DFT results

[r2SCAN on HSE06 geometries] monoclinic ZrO₂ (P2₁/c), Ga–Ge complex (GaZr–GeZr), charge 0, spin 1/2, about C1 symmetry, nucleus: Zr with 7 O at 2.04 to 2.37 Å, 4.83 Å from the atom with the most spin (remark: a lower, rearranged state exists; the isotropic part lacks core polarization; in a test radical the isotropic part was over 25% off the all-electron value): b(⁹¹Zr) (axial hf coupling, A∥ = a + 2b) = -0.27 MHz